Computed values

Calculations on antifluorite dimagnesium carbide with r2SCAN+D3(BJ) yield a reciprocal of the direction-averaged inverse hole effective mass of 0.392 mₑ.
Calculations on a neutral O interstitial in MgLa2Pd2 in P4/mbm (30-atom cell, from the pure elements) with r2SCAN yield a ΔE_f of -5.16 eV.
With LDA, we obtain for a neutral Ag monovacancy (site 2 of 4) in intermetallic AgAl in I4mm (24-atom cell, Al-rich) (remark: doubtful: it includes the strain energy of another functional's geometry) a ΔE_f of 0.87 eV.
With PBEsol, we obtain for the (100) facet of yttrium bismuth telluride (Y4BiTe3) in I4/mmm (15.3 Å film) a surface energy of 0.45 J/m2.
With r2SCAN, we obtain for the intermetallic Ti3PdNi2 (101) surface in P4/mmm (10.8 Å film) a mean nearest-neighbor separation of 2.507 Å, a distance between the top and bottom atomic planes of the slab of 10.03 Å and a minimum interatomic distance of 2.412 Å.
With PBEsol, we obtain for Sc5CO5 in C2/m a minimum optical phonon frequency ω_min at the Γ point (imaginary modes negative) of 157.3 cm-1.
Calculations on Al on the B site in lanthanum nickel boride (LaNi4B) in P-31m (1 in 6) with BEEF-vdW yield a mean density of states in a window of roughly ±0.4 eV centred on E_F of 0.637 states/eV per atom.
With r2SCAN+D3(BJ), we obtain for a neutral S interstitial in Mo5S6Se4 in Cm (30-atom cell) a calculated largest energy gap near the Fermi level of 0.847 eV and a calculated energy of the lowest unoccupied state relative to the highest occupied state of 0.847 eV.
With PBEsol, we obtain for Re on the In site in TiAl3-type InPd3 in I4/mmm (1 in 8) a substitutional energy of 2.56 eV.
With PBEsol, we obtain for Zn on the Au site (site 3 of 4) in intermetallic PdAu9Ag2 in P4/mmm (1 in 36) a mean density of states in a window of roughly ±0.4 eV centred on E_F of 0.291 states/eV per atom.
With SOGGA, we obtain for Ga on the B site (3-fold site) in titanium boride (Ti3B4) in C2/m (1 in 20) a mean density of states in a window of roughly ±0.4 eV centred on E_F of 0.400 states/eV per atom.
With PBEsol, we obtain for vanadium on the S site in SrBaS2O8 in P-3m1 (1 in 6) a cell spin magnetic moment of 0.989 μ_B and a max. atomic spin moment m_s of 0.195 μ_B.
With r2SCAN+D3(BJ), we obtain for an ultrathin sheet of PtSn4S8Se2 in Cm (1 layer) an ionisation energy of 6.43 eV.
With PBEsol, we obtain for the (11-20) facet of yttrium bismuth telluride (Y2BiTe) in R-3m (8.7 Å film) a surface energy of 0.91 J/m2.
With HSE06, we obtain for the intermetallic CaCu2In (001) surface in Pmma (14.3 Å film) (remark: doubtful: it includes the strain energy of another functional's geometry) a surface energy of 0.69 J/m2.
Calculations on the intermetallic RuIr3 (11-20) surface in R-3m (4.0 Å film) with r2SCAN yield a mean density of states in a window of roughly ±0.2 eV centred on E_F of 1.095 states/eV per atom.